- LaNiCu2Al4 in R-3m: DFT (r2SCAN) absorption of a small sphere in water (400 to 700 nm) 16 μm²/μm³, absorption of a small sphere in water (700 to 1350 nm) 7.1 μm²/μm³
- SrCoRuSi2 in I-4m2, no. 119: DFT (r2SCAN) absorption of a small sphere in water (400 to 700 nm) 16 μm²/μm³, absorption of a small sphere in water (700 to 1350 nm) 8.4 μm²/μm³
- SrPdZrS3 in P21/m, no. 11: DFT (r2SCAN) absorption of a small sphere in water (400 to 700 nm) 7.0 μm²/μm³, absorption of a small sphere in water (700 to 1350 nm) 2.4 μm²/μm³
- NbCoRuIn in F-43m: DFT (r2SCAN) absorption of a small sphere in water (400 to 700 nm) 6.3 μm²/μm³, absorption of a small sphere in water (700 to 1350 nm) 3.1 μm²/μm³
- Y3Cu4Ag2 in C2/m, no. 12: DFT (r2SCAN) absorption of a small sphere in water (400 to 700 nm) 31 μm²/μm³, absorption of a small sphere in water (700 to 1350 nm) 3.4 μm²/μm³
- YPd3Al9 in R32, no. 155: DFT (r2SCAN) absorption of a small sphere in water (400 to 700 nm) 10 μm²/μm³, absorption of a small sphere in water (700 to 1350 nm) 4.7 μm²/μm³
- ScCuSi in P-62m, no. 189: DFT (r2SCAN) absorption of a small sphere in water (400 to 700 nm) 13 μm²/μm³, absorption of a small sphere in water (700 to 1350 nm) 4.4 μm²/μm³
- Pd2AgAu in I4/mmm, no. 139: DFT (r2SCAN) absorption of a small sphere in water (400 to 700 nm) 21 μm²/μm³, absorption of a small sphere in water (700 to 1350 nm) 5.5 μm²/μm³